Simulation summary

compound	theory	remark	result
a single Cu adatom on Co(0001) with a quarter monolayer of C	RPBE	not checked against measurements; the added element's arrangement is assumed	adatom migration barrier for hopping in the most favorable direction 0.464 eV
single Co adatom on Cu(111) with Bi in a quarter of its top layer	PBEsol	not checked against measurements; the added element's arrangement is assumed	adatom migration barrier for hopping in the most favorable direction 0.516 eV; barrier for replacement of a surface-layer atom by the adatom (exchange process) 0.792 eV
Ge adatom on Ni(111)	r2SCAN+rVV10	this method missed its lab check on barriers	adatom migration barrier for hopping in the most favorable direction 0.113 eV
isolated Os adatom on the clean, Ti-terminated TiN(111) surface	RPBE	the same calculation in r2SCAN+rVV10 missed its lab check on barriers; the program warned about an electronic state; the slab's magnetism may be an artefact	adatom migration barrier for hopping in the most favorable direction 0.315 eV
a single Al adatom on Ir(111) under 3% of biaxial tension	RPBE	not checked against measurements	adatom migration barrier for hopping in the most favorable direction 0.321 eV
isolated Fe atom on pristine W2N(001) (tetragonal, prototype β-Mo2N)	rev-vdW-DF2	the same calculation in r2SCAN+rVV10 missed its lab check on barriers; the adatom is metastable, as it's lower once it enters or rearranges the surface; the surface is metastable, as it has a lower form	adatom migration barrier for hopping in the most favorable direction 0.974 eV
S adatom on Rh(100)	PBEsol	the same calculation in r2SCAN+rVV10 missed its lab check on barriers	adatom migration barrier for hopping in the most favorable direction 1.234 eV
individual Ru adatom on Ag(111) at +1.5% (tensile) in-plane biaxial strain	RPBE	not checked against measurements	adatom migration barrier for hopping in the most favorable direction 0.019 eV
a single Sn adatom on Si(111), with one H on each top Si atom	PBEsol	the same calculation in r2SCAN+rVV10 missed its lab check on barriers; it has partly or wholly broken a bond of the surface	adatom migration barrier for hopping in the most favorable direction 0.695 eV